Calculated properties

* intermetallic Co$_2$CuSn$_4$ (R$\bar{3}$m), (0001) facet, d$_{slab}$ = 8.7 Å: r2SCAN E$_{vac}$ − E$_F$ 4.26 eV
* intermetallic HfNi$_3$Zn$_2$ (P$\bar{3}$m1), (10$\bar{1}$0) facet, d$_{slab}$ = 3.6 Å: r2SCAN E$_{vac}$ − E$_F$ 3.55 eV
* intermetallic MgPdGa (P$\bar{6}$2m), (10$\bar{1}$0) facet, d$_{slab}$ = 14.9 Å: r2SCAN+SOC E$_{vac}$ − E$_F$ 4.25 eV
* ordered Ba$_{0.5}$Ca$_{0.5}$F (R$\bar{3}$m), (10$\bar{1}$0) facet, d$_{slab}$ = 5.0 Å: r2SCAN (remark: doubtful) E$_{vac}$ − E$_F$ 2.61 eV
* CaSSeY (R3m), (11$\bar{2}$0) facet, d$_{slab}$ = 9.9 Å: TM E$_{vac}$ − E$_F$ 2.51 eV
* Ba2IrO4 (I4/mmm), (001) surface, 19.8 Å film: r2SCAN E$_{vac}$ − E$_F$ 2.16 eV
* intermetallic NbAu$_2$ (Cmcm), (001) facet, d$_{slab}$ = 12.0 Å: PBEsol E$_{vac}$ − E$_F$ 4.92 eV
* HfRuSi (Pnma), (100) surface, 9.5 Å film: PBEsol E$_{vac}$ − E$_F$ 4.81 eV